Calculated properties

compound  symmetry  system  method  remark  result  experimental value
Cs₂N₃Br  P4/mbm, No. 127  -  r²SCAN  -  lattice parameter a 6.354 Å; length of lattice vector c 8.279 Å  -
TiCoGe  Pnma  (100) surface, 6.1 Å film  DFT-LDA  -  electronic density of states near the Fermi level (within about 0.2 eV) 0.611 states/eV per atom  -
TiNi₅As  P4/mmm, No. 123  neutral missing Ti atom, supercell of 28 atoms  PBEsol+DMFT  -  long-time d-shell moment in the paramagnet (maximum over sites) 0.062 μ_B; maximum instantaneous local moment of a d shell 1.604 μ_B  -
Sn₂Ge₄Te₅S  Pm, No. 6  -  vdW-DF-cx  doubtful: it includes the strain energy of another functional's geometry  mixing energy relative to SnGe₂Te₃ and SnGe₂S₃ in the P21/m structure 4.367 meV per atom  -
TaSi  P213  -  GGA-PBEsol  -  formation energy from the elements -0.5 eV per atom  -
Ca₂GaSi(110) slab  Amm2, No. 38  8.9 Å thick film  HSE  doubtful: it includes the strain energy of another functional's geometry  specific surface energy 0.8 J/m^2  -
Ca2HgBr6  C2/m  neutral Ca vacancy, 27-atom cell, from the pure elements  DFT-LDA  doubtful: it includes the strain energy of another functional's geometry  E_f 8.2 eV  -
pyrite-type GeN₂(001) slab  Pa3̄, No. 205  11.7 Å thick film  HISS  -  computed electronic band gap 3.0 eV  -
BaMgAu2Ga  I-4m2  -  vdW-DF-C09  -  electronic density of states near the Fermi level (within about 0.2 eV) 0.496 states/eV per atom  -
PbSe  P6₃/mmc, No. 194  -  DFT-LDA  doubtful: it includes the strain energy of another functional's geometry  formation energy from the elements -0.4 eV per atom  PbSe (Fm-3m): formation enthalpy = -102.93 kJ/mol
NiRu₇  P6̄m2, No. 187  -  MACE-MPA-0 (machine-learned potential)  -  formation energy from the elements 0.1 eV per atom  -
CoFeNiO₄  Imma, No. 74  neutral missing O atom (next to 2 Co, 1 Fe and 1 Ni), supercell of 28 atoms  HSE  -  computed max. energy gap near EF 1.462 eV; computed gap between the highest occupied and lowest unoccupied levels 1.462 eV; net spin magnetic moment per cell 28 μ_B; largest atomic spin magnetic moment 3.979 μ_B  -
CoAlF₆(101̄0) slab  R3̄, No. 148  7.2 Å thick film  HSE  -  electron affinity (EA) 7.6 eV  -
CrSb₃S₈  R3̄m, No. 166  free-standing 2D crystal, 2L  r²SCAN+rVV10  -  work function Φ 5.5 eV  -
TiCoP  Pnma  (010) surface, 5.3 Å film  HSE  -  work function Φ 4.3 eV  -
Pb₇S₅SeTe  Imm2, No. 44  neutral missing Pb atom (site 2 of 7), 28-atom supercell, elemental reference states  GGA-PBEsol  -  E_f 2.1 eV  -
CdBr2  P63mc  sheet, 1 layer  vdW-DF-cx  -  electron affinity (EA) 4.1 eV  -
NiB  Cmcm  Li substituting for Ni, 1 in 12  HSE  -  ΔE_sub 0.8 eV  -
Zr₂NiAu₃Al₂  P3m1, No. 156  -  HSE03  -  electronic density of states near the Fermi level (within about 0.4 eV) 0.388 states/eV per atom  -
YScAl2N4  R3m  -  HSE  -  lattice parameter a 3.103 Å; length of lattice vector c 30.31 Å; theoretical density 4.809 g/cc; mean nearest-neighbour distance 2.165 Å; shortest interatomic distance d_min 2.106 Å  -
Al₆N₄PSb  Cm, No. 8  neutral missing Al atom (site 1 of 6), supercell of 24 atoms  r²SCAN+SOC  -  electronic density of states near the Fermi level (within about 0.4 eV) 0.052 states/eV per atom  -
LaIrAl3  I4mm  (100) surface, 8.6 Å film  r²SCAN+D3(BJ)  doubtful  electronic density of states near the Fermi level (within about 0.2 eV) 0.590 states/eV per atom  -
FeSi2  P4/mmm  (001) surface, 10.2 Å film  GGA-PBEsol  -  electronic density of states near the Fermi level (within about 0.2 eV) 0.515 states/eV per atom  -
Sr₃CoC₃N₃(0001) slab  P6₃/m, No. 176  10.7 Å thick film  r²SCAN+rVV10  -  electron affinity (EA) 1.7 eV  -